Within strained cells' stresses (r2SCAN+rVV10), PSe (space group No. 14) (temperature: 300, carriers: electrons, doping: 19) is found to have a longitudinal elastic constant supplied to AMSET of 24 GPa.
Within DFT (r2SCAN), MgSn2O5 (space group No. 63) (temperature: 300, carriers: electrons, doping: 19) is found to have a longitudinal elastic constant supplied to AMSET of 242 GPa.
ZnAlAsSe (space group R3m) (temperature: 300, carriers: electrons, doping: 19) was studied in DFT (r2SCAN), where its longitudinal elastic constant supplied to AMSET equals 120 GPa.